AsCd4CsP2 in P4/mmm by GGA-PBEsol (remark: doubtful) -> electron effective mass 0.07 mₑ
BaCaS3Zn in Cmcm by GGA-PBEsol -> electron effective mass 0.45 mₑ
Y2ScInN4 in Pmmm by mBJ -> electron effective mass 0.34 mₑ
NaBaHgBi in F-43m by MN15-L -> electron effective mass 0.18 mₑ
Nb2O7Sr2 in C2/m by GGA-PBEsol (remark: doubtful) -> electron effective mass 2.00 mₑ
Hf3S5Se in Cm by rVV10 (remark: doubtful) -> electron effective mass 0.60 mₑ
CdMgSeTe in I212121 by r²SCAN -> electron effective mass 0.17 mₑ
CsRb3S2 in P-4m2 by WC -> electron effective mass 0.34 mₑ
Hf4PtS6Se4 in P3m1 by r²SCAN+D3(BJ)-ATM -> electron effective mass 0.61 mₑ
BaS5Sr4 in I4/mmm by rSCAN -> electron effective mass 0.45 mₑ
Zr3PbO8 in P-43m by mBJ -> electron effective mass 1.51 mₑ
CIn2S in I-42d by GGA-PBEsol -> electron effective mass 0.07 mₑ